DFT results

We ran r2SCAN on Co<sub>5</sub>Hf (F-43m, cubic) and found that its lattice constant a is 6.690 Å.

We ran r2SCAN on Ag<sub>2</sub>Ta<sub>3</sub> (Fmmm, orthorhombic) and found that its lattice constant a is 4.755 Å, its lattice constant b is 4.756 Å, its lattice constant c is 15.51 Å, its density is 14.37 g/cm³, its mean distance to the nearest neighbour is 2.809 Å and its mean distance from Ag to its 14 nearest neighbours is 3.030 Å.

When ScPO<sub>3</sub> (R3m, rhombohedral) is calculated with HSE06, the lattice constant a is 5.636 Å, the lattice constant c is 7.786 Å, the density is 2.882 g/cm³, the mean distance to the nearest neighbour is 1.713 Å and the mean distance from P to its 3 nearest neighbours is 1.635 Å.

We ran r2SCAN on Si at the Se position in B3 beryllium selenide (substitution level 1/27) and found that its lattice constant a is 5.166 Å, its mean distance from the doped site to its 4 nearest neighbours is 2.293 Å and its change in volume per atom is 0.233 %.

We ran r2SCAN on MnCuYGe<sub>2</sub> (I-4m2, tetragonal) and found that its lattice constant a is 4.053 Å and its lattice constant c is 10.62 Å.

We ran PBEsol on Sc at the Ti position (10-fold site) in Co<sub>5</sub>Ti<sub>3</sub> (Cmmm, orthorhombic) (substitution level 1/12) and found that its lattice constant a is 6.406 Å, its lattice constant b is 7.656 Å, its lattice constant c is 3.873 Å, its mean distance from the doped site to its 10 nearest neighbours is 2.580 Å and its change in volume per atom is 0.989 %.

We ran r2SCAN on Bi substituting for Cd in Cd2Sn2PSb3 (C2) (25% Bi) and found that its lattice constant a is 14.15 Å, its lattice constant b is 6.638 Å, its lattice constant c is 6.197 Å, its mean distance from the doped site to its 4 nearest neighbours is 3.006 Å and its change in volume per atom is 1.996 %.

When Bi<sub>2</sub>CdK<sub>4</sub> (R-3m, rhombohedral) is calculated with r2SCAN, the lattice constant a is 6.147 Å and the lattice constant c is 30.23 Å.